DFT results

We ran PET-OMat-S (machine-learned potential) on In2GaNSb2 (Imm2) (remark: doubtful: it relaxed to a cell whose proportions differ from the given one's by over 8%) and found that its volume is 25 Å³/atom.

When Ta2O5 (Cmmm) (+1.5% uniaxial strain along [100]) is calculated with PW91, the hole mass (harmonic mean over directions) is 2.243 m_e.

We ran BLYP+D3 on InGaAl2O6 (R3) (ordered, space group R3, 75% unlike pairs) and found that its computed band gap is 3.3 eV.

We ran GGA-PBE on LuOs3B2 (P6/mmm) ((10-10) plane strained biaxially by +0.8%) and found that its density of states within about 0.2 eV of the Fermi level is 0.530 states/eV per atom, its energy relative to the unstrained cell is 2.294 meV/atom and its mean in-plane stress, positive in tension is 3.311 GPa.